{"formula": "rhombohedral Hf2TiSe6 (hafnium titanium selenide)", "sg": "R-3", "case": "freestanding sheet, layer number N = 1", "xc": "PW91", "electron affinity [eV]": 5.26}
{"formula": "orthorhombic ScIn2N3 (scandium indium nitride)", "sg": "Cmc2_1", "case": "(100) facet, slab thickness = 10.7 Å", "xc": "r2SCAN", "electron affinity [eV]": 4.09}
{"formula": "BiSbSeTe2", "case": "neutral Sb antisite on the Bi site (next to 3 Se and 3 Te) in a sheet, 20 atoms/cell", "xc": "SCAN", "remark": "doubtful", "electron affinity [eV]": 5.00}
{"formula": "MgSn3O4", "sg": "Amm2", "case": "sheet, 1 layer", "xc": "PBEsol+D3", "remark": "doubtful", "electron affinity [eV]": 2.50}
{"formula": "orthorhombic Ga3PAs2", "sg": "Imm2", "case": "(010) facet, slab thickness = 5.9 Å", "xc": "PBEsol", "electron affinity [eV]": 4.93}
{"formula": "rutile GeO2", "sg": "P42/mnm", "case": "(110) surface, 12.5 Å film", "xc": "PBEsol", "electron affinity [eV]": 6.55}
{"formula": "tetragonal SnO2 (tin(IV) oxide)", "sg": "I4/m", "case": "(100) facet, slab thickness = 5.3 Å", "xc": "PBEsol+D3(BJ)", "electron affinity [eV]": 6.54, "observed": "SnO2 (rutile, P42/mnm): electron affinity = 4.5 eV (approximate, from conduction band minimum versus vacuum)"}
{"formula": "monoclinic CsAg3S2 (cesium silver sulfide)", "sg": "C2/m", "case": "(100) facet, slab thickness = 21.9 Å", "xc": "PBE+D4", "electron affinity [eV]": 3.49}